We ran DFT (r2SCAN) on Mo3C2 in R-3c and found that its Allen-Dynes logarithmic average frequency ωln calculated with the r2SCAN functional is 16.6 meV, its London magnetic penetration depth of the defect-free crystal from r2SCAN is 70 nm, its ξ_clean (r²SCAN) is 5 nm, its superconducting gap variation over the Fermi surface (r2SCAN) is 21 % and its electron–phonon coupling constant times mean square phonon energy in r2SCAN is 1330 meV².